Simulation summary

Ge3SSeTe (space group Cm), (010) surface, 10.0 Å film; rev-vdW-DF2; electron affinity 4.43 eV
cesium strontium chloride CsSrCl₃ (space group Cmcm, orthorhombic), (110) face, film thickness 4.1 Å; HSE06@PBE; electron affinity 1.97 eV
scandium lutetium oxide ScLuO₃ (space group C2/m, monoclinic), (001) face, film thickness 5.9 Å; DFT-PBEsol; electron affinity 2.29 eV
cadmium telluride CdTe, (110) face, film thickness 9.2 Å; DFT-PBE; electron affinity 3.74 eV; vs measured: CdTe (zinc blende, F-43m): electron affinity 4.3 eV
hawleyite (CdS), (110) face, film thickness 6.2 Å; DFT-PBE; electron affinity 4.15 eV; vs measured: CdS (P63mc): electron affinity 4.5 eV
tungsten molybdenum selenide WMoSe₄ (space group C2/m, monoclinic), nanosheet, 2 ML; DFT (LDA); electron affinity 4.15 eV
ZnSiPAs (space group Cc, monoclinic), (010) face, film thickness 3.9 Å; DFT-r2SCAN; electron affinity 4.33 eV
Na3As-type Li₃P, (112̄0) face, film thickness 6.3 Å; PBE+D3; electron affinity 3.27 eV
cadmium zinc telluride CdZnTe₂ (space group I4̄2d, tetragonal), (110) face, film thickness 8.9 Å; DFT-HSE06; electron affinity 3.24 eV
alpha-MgH₂, (100) face, film thickness 15.6 Å; DFT-PBEsol; electron affinity 2.94 eV
Bi₂O₂Se (space group I4/mmm, tetragonal), (101) face, film thickness 7.5 Å; PBE+D4; electron affinity 3.04 eV
indium gallium aluminum nitride InGaAlN₃ (space group P3m1, trigonal), (112̄0) face, film thickness 4.9 Å; DFT-PBEsol; electron affinity 4.38 eV
zirconium tin sulfide ZrSnS₄ (space group Imma, orthorhombic), (110) face, film thickness 5.1 Å; DFT-PBEsol; electron affinity 4.91 eV
bismuth bromide BiBr₃, nanosheet; HSE06@PBE; electron affinity 3.99 eV
CdGeP₂ chalcopyrite, (110) face, film thickness 8.1 Å; WC; electron affinity 4.44 eV; vs measured: CdGeP2 (chalcopyrite, I-42d): electron affinity 3.98 eV
rutile HfO₂ (space group P4₂/mnm, tetragonal), (001) face, film thickness 11.2 Å; HSE06@PBE; electron affinity 1.64 eV; vs measured: HfO2 (phase not stated): electron affinity 2.5 eV